{"compound": "MgSc2Zn", "space_group": "P4mm", "system": "(110) surface, slab thickness = 11.1 Å", "method": "HSEsol", "calculated electronic band gap [eV]": 0.00}
{"compound": "Ta2Ru3Pd3", "space_group": "Pmmm", "system": "In substituting for Pd (next to 2 Pd, 6 Ru and 4 Ta), 1 in 12", "method": "HSE06", "substitutional energy [eV]": 0.45}